## cubic Cr1 Nb3 Ru4 [Im-3m]
AM05 results
magnetic moment: 0.47 μ_B/atom

## orthorhombic Mg1 Mn1 Pt2 [Pmmm], pressure: 3 GPa
DFT (r2SCAN) results
magnetic moment: 0.00 μ_B/atom

## tetragonal Cu3 Rh2 [I4/mmm], pressure: 16 GPa
TASK results
remark: doubtful
magnetic moment: 0.31 μ_B/atom

## trigonal S4 Se6 Ti2 V3 [P3m1]
r²SCAN+rVV10 results
magnetic moment: 0.21 μ_B/atom

## hexagonal N3 Ta1 Ti2 [P63mc], at the lattice parameters of TaW2N3
vdW-DF-cx results
magnetic moment: 0.15 μ_B/atom

## monoclinic Hf1 Se2 Te2 V1 [P2/m]
HSE06+D3(BJ) results
magnetic moment: 0.24 μ_B/atom

## Fe3Al [Fm-3m]
AM05 results
magnetic moment: 1.46 μ_B/atom
experiment: saturation moment per atom 1.3 μB

## CdMnTe2 [Pmm2]
PBEsol+SOC results
remark: not the ground state
magnetic moment: 1.25 μ_B/atom

## tetragonal Co2 Mg1 Mn1 [P4/mmm]
DFT (PBEsol) results
magnetic moment: 0.82 μ_B/atom

## tetragonal Ni2 Rh1 Ti1 [I4/mmm], at the lattice parameters of TiRhCu2
DFT-LDA results
magnetic moment: 0.18 μ_B/atom

## SrCoS2O8 [C2/m], on the lattice of BaCoS2O8
MGGAC results
magnetic moment: 0.25 μ_B/atom

## Cu3Au-type Ni3In
r²SCAN+SOC results
magnetic moment: 0.23 μ_B/atom